First-principles data

Calculations on RbC₆ (P6₃/mmc) with r2SCAN yield an E_f of -0.05 eV/atom.
With r2SCAN, we obtain for NaPrPb (Pnma) a D_calc of 6.66 g cm⁻³, an E_hull (compound itself excluded from the hull) of 71 meV per atom and a DOS(E_F) of 0.11 per eV per atom.